First-principles data

r2SCAN+U predicts that Ca2 Fe1 O6 Zn1 [R-3] has a calculated band gap in the semiconducting spin channel of 2.30 eV.
r2SCAN predicts that C1 Fe1 In1 Sc2 [P4/mmm] has a shear modulus μ of 71.4 GPa, an elastic modulus (E) of 176 GPa, a Poisson's ratio ν of 0.24, a density of 5.54 g/cc, a bulk modulus (K) of 110 GPa and a universal anisotropy index A^U of 0.60.
HSE06 predicts that Cl6 In1 Pa1 Rb1 [P-31c] has a calculated band gap of 3.27 eV.
r2SCAN+U+rVV10 predicts that Ca2 Cl8 Pb1 V1 [P2/m] has a size of the spin moment per vanadium atom with spin-orbit interaction included of 2.52 μB.